alpha-cristobalite SiO<sub>2</sub> (101) surface carrying 4.9 × 10¹⁴ single silanols/cm², band of the rock of CH3 bonded to Si (the highest in wavenumber of 3 such; 3 modes per cell) at the reacting site before the step O-SiMe3* + AlCl3 → O-AlCl2* + SiMe3Cl (earlier: SiMe3(NMe2) binds at O-H and loses NMe2 as HNMe2), in-plane cell area of 1.6 nm² by DFT (PBEsol) (remark: not checked against measurements; rough, from few k-points) -> infrared intensity per cell, sum of the two in-plane polarizations 390 km/mol